Within a collision-limit estimate on PBE0-D3(BJ), the gas-phase reaction BPhCl2 → BCl2 + Ph (remark: not checked against measurements) is found to have a log10 of the upper limit to the high-pressure-limit rate constant (s⁻¹) at 200 °C of -33.8, a log10 of the upper limit to the high-pressure-limit rate constant (s⁻¹) at 300 °C of -24.5 and a log10 of the upper limit to the high-pressure-limit rate constant (s⁻¹) at 400 °C of -17.9.
Within a collision-limit estimate on ωB97M-V//PBE0-D3(BJ), the gas-phase reaction In(OH)3 → In(OH)2 + OH (remark: not checked against measurements) is found to have a log10 of the upper limit to the high-pressure-limit rate constant (s⁻¹) at 200 °C of -20.1, a log10 of the upper limit to the high-pressure-limit rate constant (s⁻¹) at 300 °C of -13.4 and a log10 of the upper limit to the high-pressure-limit rate constant (s⁻¹) at 400 °C of -8.8.
Within a collision-limit estimate on r²SCAN-D4//PBE0-D3(BJ), the gas-phase reaction Al(OEt)3 → Al(OEt)2 + OEt (remark: not checked against measurements) is found to have a log10 of the upper limit to the high-pressure-limit rate constant (s⁻¹) at 200 °C of -28.4, a log10 of the upper limit to the high-pressure-limit rate constant (s⁻¹) at 300 °C of -19.7 and a log10 of the upper limit to the high-pressure-limit rate constant (s⁻¹) at 400 °C of -13.6.
Within a collision-limit estimate on r²SCAN-D4//PBE0-D3(BJ), the gas-phase reaction Zn(EtCp)2 → Zn(EtCp) + EtCp (remark: not checked against measurements) is found to have a log10 of the upper limit to the high-pressure-limit rate constant (s⁻¹) at 200 °C of -4.9, a log10 of the upper limit to the high-pressure-limit rate constant (s⁻¹) at 300 °C of -0.4 and a log10 of the upper limit to the high-pressure-limit rate constant (s⁻¹) at 400 °C of 2.8.
the gas-phase reaction NiCl → Ni + Cl was studied in a collision-limit estimate on CCSD(T)//PBE0-D3(BJ) (remark: not checked against measurements; a ground state's spin is unsure; a large T1 diagnostic), where its log10 of the upper limit to the high-pressure-limit rate constant (s⁻¹) at 200 °C equals -22.6, its log10 of the upper limit to the high-pressure-limit rate constant (s⁻¹) at 300 °C equals -16.0 and its log10 of the upper limit to the high-pressure-limit rate constant (s⁻¹) at 400 °C equals -11.4.
Within a collision-limit estimate on ωB97M(2)//PBE0-D3(BJ), the gas-phase reaction Mo(CO)5(PMe3) → Mo(CO)4(PMe3) + CO (remark: not checked against measurements) is found to have a log10 of the upper limit to the high-pressure-limit rate constant (s⁻¹) at 200 °C of -1.3, a log10 of the upper limit to the high-pressure-limit rate constant (s⁻¹) at 300 °C of 2.0 and a log10 of the upper limit to the high-pressure-limit rate constant (s⁻¹) at 400 °C of 4.3.
Within a collision-limit estimate on CCSD(T)//PBE0-D3(BJ), the gas-phase reaction SnMe3Ph → SnMe3 + Ph (remark: not checked against measurements) is found to have a log10 of the upper limit to the high-pressure-limit rate constant (s⁻¹) at 200 °C of -18.5, a log10 of the upper limit to the high-pressure-limit rate constant (s⁻¹) at 300 °C of -12.0 and a log10 of the upper limit to the high-pressure-limit rate constant (s⁻¹) at 400 °C of -7.4.
Within a collision-limit estimate on r²SCAN-D4//PBE0-D3(BJ), the gas-phase reaction VO(NH2)3 → VO(NH2)2 + NH2 (remark: not checked against measurements) is found to have a log10 of the upper limit to the high-pressure-limit rate constant (s⁻¹) at 200 °C of -16.2, a log10 of the upper limit to the high-pressure-limit rate constant (s⁻¹) at 300 °C of -10.2 and a log10 of the upper limit to the high-pressure-limit rate constant (s⁻¹) at 400 °C of -6.1.
Within a collision-limit estimate on PBE0-D3(BJ), the gas-phase reaction InMe2(NC4H8) → InMe2 + NC4H8 (NC4H8: pyrrolidino) (remark: not checked against measurements) is found to have a log10 of the upper limit to the high-pressure-limit rate constant (s⁻¹) at 200 °C of -7.3, a log10 of the upper limit to the high-pressure-limit rate constant (s⁻¹) at 300 °C of -2.6 and a log10 of the upper limit to the high-pressure-limit rate constant (s⁻¹) at 400 °C of 0.8.
Within a collision-limit estimate on ωB97M(2)//PBE0-D3(BJ), the gas-phase reaction YCp2(OSiMe3) → YCp2 + OSiMe3 (remark: not checked against measurements) is found to have a log10 of the upper limit to the high-pressure-limit rate constant (s⁻¹) at 200 °C of -42.2, a log10 of the upper limit to the high-pressure-limit rate constant (s⁻¹) at 300 °C of -31.4 and a log10 of the upper limit to the high-pressure-limit rate constant (s⁻¹) at 400 °C of -23.8.
the gas-phase reaction Co(thd)2 → Co(thd) + thd (thd: 2,2,6,6-tetramethyl-3,5-heptanedionato) was studied in a collision-limit estimate on ωB97M-V//PBE0-D3(BJ) (remark: not checked against measurements), where its log10 of the upper limit to the high-pressure-limit rate constant (s⁻¹) at 200 °C equals -28.3, its log10 of the upper limit to the high-pressure-limit rate constant (s⁻¹) at 300 °C equals -19.6 and its log10 of the upper limit to the high-pressure-limit rate constant (s⁻¹) at 400 °C equals -13.4.
Within a collision-limit estimate on PBE0-D3(BJ), the gas-phase reaction SbH2(NHMe) → SbH2 + NHMe (remark: not checked against measurements) is found to have a log10 of the upper limit to the high-pressure-limit rate constant (s⁻¹) at 200 °C of -5.9, a log10 of the upper limit to the high-pressure-limit rate constant (s⁻¹) at 300 °C of -1.7 and a log10 of the upper limit to the high-pressure-limit rate constant (s⁻¹) at 400 °C of 1.2.
the gas-phase reaction GeCl3(StBu) → GeCl3 + StBu was studied in a collision-limit estimate on r²SCAN-D4//PBE0-D3(BJ) (remark: not checked against measurements), where its log10 of the upper limit to the high-pressure-limit rate constant (s⁻¹) at 200 °C equals -11.6, its log10 of the upper limit to the high-pressure-limit rate constant (s⁻¹) at 300 °C equals -6.2 and its log10 of the upper limit to the high-pressure-limit rate constant (s⁻¹) at 400 °C equals -2.3.
the gas-phase reaction Hf(iBu)4 → Hf(iBu)3 + iBu was studied in a collision-limit estimate on PBE0-D3(BJ) (remark: not checked against measurements), where its log10 of the upper limit to the high-pressure-limit rate constant (s⁻¹) at 200 °C equals -14.0, its log10 of the upper limit to the high-pressure-limit rate constant (s⁻¹) at 300 °C equals -7.9 and its log10 of the upper limit to the high-pressure-limit rate constant (s⁻¹) at 400 °C equals -3.6.
the gas-phase reaction V(nPr)Cl3 → VCl3 + nPr was studied in a collision-limit estimate on ωB97M(2)//PBE0-D3(BJ) (remark: not checked against measurements), where its log10 of the upper limit to the high-pressure-limit rate constant (s⁻¹) at 200 °C equals -1.4, its log10 of the upper limit to the high-pressure-limit rate constant (s⁻¹) at 300 °C equals 2.3 and its log10 of the upper limit to the high-pressure-limit rate constant (s⁻¹) at 400 °C equals 4.8.
the gas-phase reaction [GaFCl2]2 → 2 GaFCl2 was studied in a collision-limit estimate on PBE0-D3(BJ) (remark: not checked against measurements), where its log10 of the upper limit to the high-pressure-limit rate constant (s⁻¹) at 200 °C equals 3.0, its log10 of the upper limit to the high-pressure-limit rate constant (s⁻¹) at 300 °C equals 5.9 and its log10 of the upper limit to the high-pressure-limit rate constant (s⁻¹) at 400 °C equals 8.0.